At the r2SCAN+rVV10 level, the etch step (*Si)(*SiF)SiF2 + H2O(g) → (*Si)SiF2(OH) + *SiHF (H2O breaking the Si-Si chain bond; once the site has reacted with 1 F2) on Si(110), with one F on each top Si atom (1.25 nm² cell) shows a change in outward dipole moment per cell from the initial surface to the transition state of 0.27 e Å, a Hirshfeld charge of the reacting O in the TS of -0.14 e, a Hirshfeld charge of the reacting H in the TS of 0.07 e and an outward supercell dipole with surface-bound products minus that of the starting surface of 0.20 e Å.
At the r2SCAN+rVV10 level, the reaction O-AlMe(OiPr)* + NH2 → O-AlMe(OCMe2)* + NH3 (hydrogen abstraction by a radical; following O-H* + AlMe2(OiPr) → O-AlMe(OiPr)* + CH4; the grafted Al is bonded to one O and one OH of the surface) on α-cristobalite SiO2(101) with 4.9 single silanols per nm² (1.63 nm² cell) (remark: the saddle may be that of another motion) shows a change in outward dipole moment per cell from the initial surface to the transition state of 0.47 e Å.